First-principles data

Zn₁₁Au₆Ca₂ (space group R3̄m) by r2SCAN meta-GGA => net moment 0.00 μB/atom
wurtzite BeO (space group P63mc) by BEEF-vdW => computed least direct gap 7.57 eV; vs measured: band gap = 10.5 eV